hexagonal Zr6GeTe2 (#189); r2SCAN; plasma frequency ω_p 2.04 eV; RMS Fermi velocity 2.32 ×10⁵ m/s; product of resistivity and mean free path 30.0 ×10⁻¹⁶ Ω m²; lowest plasma frequency ω_p 1.94 eV; maximum plasma frequency 2.09 eV; product of bulk resistivity and mean free path (ρ_0λ) along the optimal axis 29.4 ×10⁻¹⁶ Ω m²
monoclinic magnesium zinc arsenide (Mg2Zn2As3) (#12); r2SCAN shifted to the HSE06 gap; index of refraction along b at a wavelength of 589 nm 3.73; n(589 nm) at 10° from the a axis 4.16; 589 nm index of refraction with vibration direction nearly normal to (001) 4.42